Calculations on a substitutional Nd impurity at the Zn site in K2Zn(H2P2O7)2·2H2O (P-1) with r2SCAN with HSE06 band edges (remark: 4f levels left out) yield a (+/-) transition level above the valence band of 5.10 eV and a (+/-) transition level below the conduction band of 2.04 eV. With HSE06, we obtain for the Ba self-interstitial in Ba3HfF10 (Cmcm) (remark: further charges may be stable) a (2+/+) double donor level above the valence band of 6.68 eV, a (2+/+) double donor level below the conduction band of 2.27 eV, a (+/0) donor level above the valence band of 7.52 eV and a (+/0) donor level below the conduction band of 1.43 eV. With HSE06, we obtain for a vacancy on the In sublattice in InGa2Te3 (C2/m) (remark: further charges may be stable) a (+/0) donor level above the valence band of 0.10 eV, a (+/0) donor level below the conduction band of 1.52 eV, a (0/-) acceptor level above the valence band of 0.19 eV, a (0/-) acceptor level below the conduction band of 1.42 eV, a (-/3-) transition level above the valence band of 1.49 eV and a (-/3-) transition level below the conduction band of 0.12 eV. With HSE06, we obtain for a substitutional P impurity at the N site in Y2(CN2)3 (R-3c) (remark: further charges may be stable) a (2-/4-) transition level above the valence band of 5.14 eV and a (2-/4-) transition level below the conduction band of 0.08 eV. With HSE06, we obtain for a substitutional Nd impurity at the Ag site in delafossite AgGaO2 (R-3m) (remark: further charges may be stable; 4f levels left out) a (2+/+) double donor level above the valence band of 1.84 eV, a (2+/+) double donor level below the conduction band of 0.18 eV, a (+/0) donor level above the valence band of 1.98 eV and a (+/0) donor level below the conduction band of 0.04 eV. With HSE06, we obtain for a substitutional F impurity at the O site in Ca4LaO(BO3)3 (Cm) (site at 0.17 0 0.08, multiplicity 2, Wyckoff letter a) a (+/0) donor level above the valence band of 5.26 eV, a (+/0) donor level below the conduction band of 0.80 eV, a (0/-) acceptor level above the valence band of 5.47 eV and a (0/-) acceptor level below the conduction band of 0.59 eV. Calculations on a substitutional Er impurity at the Ti site in baddeleyite-type TiO2 (P2_1/c) with HSE06 (remark: 4f levels left out) yield a (+/0) donor level above the valence band of 0.24 eV, a (+/0) donor level below the conduction band of 3.60 eV, a (0/-) acceptor level above the valence band of 0.65 eV and a (0/-) acceptor level below the conduction band of 3.19 eV. With r2SCAN, we obtain for a substitutional Ba impurity at the Hf site paired with a Li interstitial in monoclinic HfO2 (P2_1/c) (remark: at or just beyond a band edge in HSE06) a (-/3-) transition level above the valence band of 4.85 eV. Calculations on a substitutional vanadium impurity at the Li site in Li2CN2 (I4/mmm) with HSE06 yield a (2+/+) double donor level above the valence band of 1.33 eV, a (2+/+) double donor level below the conduction band of 3.57 eV, a (+/0) donor level above the valence band of 3.45 eV, a (+/0) donor level below the conduction band of 1.44 eV, a (0/-) acceptor level above the valence band of 4.09 eV and a (0/-) acceptor level below the conduction band of 0.81 eV. With HSE06, we obtain for a Sb-on-Ti antisite in ScTiSbO6 (P-31c) (remark: further charges may be stable) a (+/0) donor level above the valence band of 3.92 eV and a (+/0) donor level below the conduction band of 0.51 eV. With HSE06, we obtain for a Cd-on-Ag antisite in AgCdInSe3 (Cm) a (+/0) donor level above the valence band of 0.73 eV and a (+/0) donor level below the conduction band of 0.01 eV. With r2SCAN+rVV10 with HSE06 band edges, we obtain for interstitial La in La3Cu3Bi4 (I-43d) (remark: further charges may be stable) a (4+/3+) transition level above the valence band of 0.25 eV and a (4+/3+) transition level below the conduction band of 0.28 eV.